AgAuS4 (space group P2/c) by r2SCAN shifted to the HSE06 gap => calculated absorption onset relative to the band gap 0.54 eV, direct absorption edge (α = 10 μm⁻¹) 1.67 eV, α at 589 nm (direct transitions only) 43 per μm, limiting efficiency of a 0.5-micrometre-thick solar cell based on the direct absorption spectrum 17.5 %
LaYNpO6 (space group P-31c) by r2SCAN+U => volume per atom 15.8 A^3/atom
NaC10NF14 (space group P-1) by r2SCAN+rVV10 => energy above the hull (EAH) 273 meV atom⁻¹, cohesive energy per atom 4.90 eV per atom, mass per unit volume 2.41 g cm⁻³
MoRu6Al5 (space group Cmmm) by DFT (r2SCAN) => interband ε_2 at 3 eV 21, interband ε_2 at 5 eV 8.5